At the r²SCAN+rVV10 level, the reaction GaCl3(g) → GaCl2* + Cl* (dissociative adsorption) at two neighbouring atoms of a step's edge (bare Si and bare Si) on otherwise H-covered Si(001)-2×1 with unrebonded SB steps (4.73 nm² cell) (remark: this method missed its lab check on barriers; a barrierless path may exist; a higher saddle may lie on the way; a spin crossing wasn't calculated; the saddle covers only a later part of the step) shows an activation barrier (from the start of the path) of 0.01 eV, a transition-state energy (relative to the separated reactants) of -2.43 eV, a reverse barrier of 0.45 eV and an overall barrier (largest rise from any state to a later one) of 0.01 eV.